Calculated properties

rhombohedral Rb$_{2}$IrNb$_{3}$O$_{12}$ (R-3m, rhombohedral) by DFT (r2SCAN) → mean Ir spin moment together with the spin it induces in its surroundings 1.98 Bohr magnetons
AgSn2(PO4)3 (R-3c) by DFT (r2SCAN) → B/G ratio 2.42, P-wave velocity V$_{P}$ 7.08 km/s, transverse elastic wave velocity v$_{t}$ 3.65 km/s, average sound velocity 4.09 km/s, Debye temperature 510 K, minimum lattice thermal conductivity 1.4 W/(m·K)
Cs2La2CeS6 (C2/m) by r²SCAN+rVV10 shifted to the HSE06 gap → refractive index at 589 nm normal to the ab plane 2.11, index of refraction for a-polarized light (589 nm) 2.34, b-axis refractive index at 589 nm 2.35
triclinic C$_{20}$H$_{22}$N$_{8}$Pd (P-1, triclinic) by r²SCAN+rVV10 → electron effective mass 3.30 m₀
tetragonal ScMgZr$_{2}$C (P4/mmm, tetragonal) by DFT (r2SCAN) → ħω_p 3.09 eV, rms Fermi velocity ⟨v_F²⟩^(1/2) 3.92 ×10⁵ m/s, product of resistivity and mean free path 20.6 ×10⁻¹⁶ Ω m², lowest free-carrier plasma energy 2.86 eV, largest principal plasma frequency 3.21 eV, resistivity scaling figure of merit ρλ for the best axis 19.3 ×10⁻¹⁶ Ω m²
RhCu8Zn6 (R-3) by DFT (r2SCAN) → avg. Bader charge (Rh) -0.69 e, avg. Bader charge (Cu) -0.08 e, avg. Bader charge (Zn) 0.22 e
Ba2N2Te (C2/c) by r²SCAN+rVV10 → energy separation to the next valence band of the same spin 0.06 eV
tetragonal ZrPt$_{2}$Au (I-4m2, tetragonal) by DFT (r2SCAN) → nearest-neighbour bond length d(Pt–Au) 2.81 Å, nearest-neighbour bond length d(Zr–Pt) 2.81 Å
orthorhombic BaAg$_{2}$GaSe$_{4}$ (I222, orthorhombic) by r²SCAN+rVV10 → avg. Bader charge (Ag) 0.34 e, avg. Bader charge (Ba) 1.46 e, avg. Bader charge (Ga) 1.08 e, avg. Bader charge (Se) -0.80 e
Ca3In4Sn (Cmcm) by DFT (r2SCAN) → ħω_p 2.35 eV, rms Fermi velocity ⟨v_F²⟩^(1/2) 4.08 ×10⁵ m/s, product of resistivity and mean free path 42.7 ×10⁻¹⁶ Ω m², lowest free-carrier plasma energy 1.88 eV, largest principal plasma frequency 3.01 eV, resistivity scaling figure of merit ρλ for the best axis 31.0 ×10⁻¹⁶ Ω m²
Cu4Al (P21/m) by DFT (r2SCAN) → occupation n_3d per Cu atom 9.8, band center ε_3d − E$_{F}$ of occupied Cu states -3.42 eV, occupation n_3p per Al atom 2.9, band center ε_3p − E$_{F}$ of occupied Al states -4.05 eV
Sr3ZnAl (Cmcm) by r²SCAN+rVV10 → C$_{44}$ 15.4 GPa, C$_{55}$ 14.6 GPa, C$_{66}$ 16.8 GPa
triclinic KNi$_{3}$AlSi$_{3}$O$_{10}$(OH)$_{2}$ (P1, triclinic) by r²SCAN+U shifted to the HSE06 gap → refractive index n (λ → ∞) 1.65, ion-clamped dielectric constant 2.73, index of refraction n for 589 nm light 1.67, long-wavelength Δn 0.002, birefringence at 589 nm 0.002, Abbe number 57
Fr2CuCl5 (I4mm) by r²SCAN+rVV10 → m$_{h}$ (∥ ab) 3.2 m₀, m$_{h}$* along c 1.5 m₀
monoclinic La$_{3}$Rh$_{4}$In$_{2}$ (C2/m, monoclinic) by DFT (r2SCAN) → 5d-projected local density of states at the Fermi level per eV per lanthanum atom 0.60, 4f-projected local density of states at the Fermi level per eV per lanthanum atom 0.065, 4d-projected local density of states at the Fermi level per eV per rhodium atom 0.39, 5s-projected local density of states at the Fermi level per eV per indium atom 0.052, 5p-projected local density of states at the Fermi level per eV per indium atom 0.54
RbTl2CdBr5 (I4/mcm) by r²SCAN+rVV10 → V$_{zz}$ at the Cd nucleus -3.14 ×10²¹ V/m², cadmium electric field gradient (EFG) asymmetry parameter 0.00
rhombohedral YCoPd$_{2}$Ga$_{4}$ (R-3m, rhombohedral) by DFT (r2SCAN) → d ln μ/d ln V of the magnetic moment μ 0.78, bulk modulus (K) 109 GPa
cubic Yb$_{4}$Ru$_{7}$Sb$_{6}$ (Im-3m, cubic) by DFT (r2SCAN) → E$_{f}$ -0.57 eV per atom
tetragonal Zr$_{2}$NbPt (P4/mmm, tetragonal) by DFT (r2SCAN) → density of electronic states at ε$_{F}$ 0.75 per eV per atom
hexagonal Zr$_{3}$O (P6$_{3}$22, hexagonal) by DFT (r2SCAN) → E$_{f}$ -1.51 eV per atom
monoclinic AlAs$_{3}$S$_{5}$Cl$_{4}$ (P2$_{1}$/m, monoclinic) by r²SCAN+rVV10 → volume per atom 26.2 Å³/atom
Ga5Sn (Cmmm), 119Sn Mössbauer spectrum by DFT (r2SCAN) → isomer shift (IS) at the Sn site relative to CaSnO$_{3}$ or SnO$_{2}$ 2.64 mm/s, Sn quadrupole splitting -0.25 mm/s, V$_{zz}$ at the Sn nucleus 2.87 ×10²¹ V/m², tin electric field gradient (EFG) asymmetry parameter 0.64
trigonal KPrCr$_{2}$O$_{8}$ (P-3m1, trigonal) by DFT (r2SCAN) → m$_{e}$* (DOS) 4.8 m₀, N$_{c}$ at room temperature 2.6e+20 per cm³, energy difference between the first and second conduction bands 0.00 eV, m$_{h}$ 4.1 m₀, density of states effective mass of holes 6.1 m₀, effective density of states at the valence band edge at room temperature 3.8e+20 per cm³
C₂₁H₁₃CdNO₄ (P1̄) by r²SCAN+rVV10 → mean N Bader volume 13.0 Å3, mean H Bader volume 6.3 Å3, mean Cd Bader volume 15.0 Å3, mean C Bader volume 10.2 Å3, mean O Bader volume 15.7 Å3
NbNi2Ir (Pmmn) by DFT (r2SCAN) → avg. Bader charge (Nb) 1.44 e, avg. Bader charge (Ni) -0.20 e, avg. Bader charge (Ir) -1.04 e
monoclinic Na$_{2}$LiRuF$_{6}$ (P2$_{1}$/c, monoclinic) by DFT (r2SCAN) → effective density of states at the valence band edge at room temperature 2e+21 per cm³, energy separation to the next valence band of the same spin 0.00 eV, energy separation between the spin-up and spin-down valence-band maxima 0.37 eV
monoclinic Ba$_{3}$Zn$_{2}$Bi$_{2}$Sb$_{2}$ (C2/m, monoclinic) by r²SCAN+rVV10 → α$_{s}$ (opaque sample) 61 %, visible transmittance T$_{vis}$ at a film thickness of 10 nm 27 %, hyperbolic bandwidth 0.14 eV, average interband contribution to Im(ε) in the 800–2500 nm range 3.2
cubic Gd$_{3}$Au$_{3}$Bi$_{4}$ (I-43d, cubic) by r²SCAN+rVV10 shifted to the HSE06 gap → direct contribution to the absorption coefficient at 589 nm 81 per μm, photovoltaic efficiency limit of a 0.5 μm film from direct optical transitions 20.3 %
monoclinic Rb$_{2}$NaLaCl$_{6}$ (P2$_{1}$/c, monoclinic) by r²SCAN+rVV10 → E(VB) − E(VB−1) 0.00 eV
AgB3O5 (Pna21) by hybrid DFT (HSE06) → computed E$_{g}$ 4.01 eV
trigonal Rb$_{3}$Bi$_{2}$Cl$_{6}$F$_{3}$ (P-3m1, trigonal) by r²SCAN shifted to the HSE06 gap + SOC → refractive index n (λ → ∞) 1.82, ion-clamped dielectric constant 3.32, index of refraction n for 589 nm light 1.88, long-wavelength Δn 0.020, birefringence at 589 nm 0.024, Abbe number 16
PtAgAu2 (Cm) by DFT (r2SCAN) → absorption cross section per unit volume of a small sphere in water from 400 to 700 nm 21 μm²/μm³, absorption cross section per unit volume of a small sphere in water from 700 to 1350 nm 4.9 μm²/μm³